compound	symmetry	functional	electron effective mass along [001] [m₀]
C10H7BF2	P21/c, monoclinic	r2SCAN+rVV10	4.7